First-principles data

Within DD-PBE0 on HSE06 geometries, La on Hf's site next to N on O's site in monoclinic HfO2 [P21/c] (charge -1, spin 1/2, on the O site with 4 Hf at a mean 2.20 Å, about C1 symmetry, nucleus: O with 4 Hf at 2.11 to 2.32 Å, 2.58 Å from the atom with the most spin) (remark: this charge is never the stable one) is found to have an isotropic ¹⁷O HFCC of -14.8 MHz, a ¹⁷O anisotropic hfi parameter (A∥ − a)/2 of -5.74 MHz, a ¹⁷O quadrupole coupling constant of -0.82 MHz and a spin density integrated over the atom's Voronoi cell of 0.033 electrons.

Within hybrid DFT (HSE06), La on Zr's site next to Sc on Zr's site in monoclinic ZrO2 [P21/c] (charge -1, spin 1/2, about C1 symmetry, nucleus: O with 1 O at 2.12 Å, 3 Zr at 2.18 to 2.21 Å and 1 Sc at 2.66 Å, 2.12 Å from the atom with the most spin) (remark: this charge is never the stable one) is found to have an isotropic ¹⁷O HFCC of -77.3 MHz, a ¹⁷O anisotropic hfi parameter (A∥ − a)/2 of -76.6 MHz, a ¹⁷O quadrupole coupling constant of -7.07 MHz, an EFG asymmetry parameter η of 0.13, a spin density integrated over the atom's Voronoi cell of 0.471 electrons and a s contribution to the site's PAW-sphere spin magnetisation of 0.012 electrons.

Within PBEsol on HSE06 geometries, N on O's site next to Ti on Hf's site in HfZrO4 [Pc] (polar orthorhombic phase, Hf and Zr in alternate (001) planes, charge 0, spin 1/2, on the O site with 2 Hf and 1 Zr at a mean 2.11 Å, about C1 symmetry, nucleus: O with 2 Zr at 2.03 to 2.15 Å and 1 Hf at 2.14 Å, 2.88 Å from the atom with the most spin) (remark: this charge is never the stable one) is found to have an isotropic ¹⁷O HFCC of -5.97 MHz, a ¹⁷O anisotropic hfi parameter (A∥ − a)/2 of -3.53 MHz, a ¹⁷O quadrupole coupling constant of 1.65 MHz and a spin density integrated over the atom's Voronoi cell of 0.021 electrons.

Ca on Al's site next to Cl on O's site in α-Al2O3 [R-3c] (charge +2, spin 1, about C1 symmetry, nucleus: O with 3 Al at 1.88 to 1.95 Å, 1 O at 2.13 Å and 1 Ca at 2.18 Å, 5.85 Å from the atom with the most spin) was studied in PBEsol on HSE06 geometries, where its isotropic ¹⁷O HFCC equals -22.2 MHz, its ¹⁷O anisotropic hfi parameter (A∥ − a)/2 equals -29.8 MHz, its ¹⁷O quadrupole coupling constant equals -5.19 MHz and its spin density integrated over the atom's Voronoi cell equals 0.371 electrons.